formula	system	method	remark	result
InSb (F-43m) with Sn on 6.25% of the In sites (9.0×10²⁰ cm⁻³)	periodic array of neutral dopants, at the undoped r2SCAN+rVV10 lattice, no spin-orbit coupling	r²SCAN	not checked against measurements	Bloch spectral weight of the unfolded band at the Fermi level EF 68 %; contribution of tin orbitals to the band on the Fermi surface (FS) 11 %; contribution of the replaced host atom to the band at the Fermi surface before doping 3.4 %
SiGe (F-43m) with Be on 1.56% of the Si sites (3.7×10²⁰ cm⁻³)	ordered alloy, periodic array of neutral dopants, at the undoped r2SCAN lattice, no spin-orbit coupling	LAK on r2SCAN geometries	not checked against measurements	Bloch spectral weight of the unfolded band at the Fermi level EF 69 %; contribution of beryllium orbitals to the band on the Fermi surface (FS) 4.5 %; contribution of the replaced host atom to the band at the Fermi surface before doping 0.6 %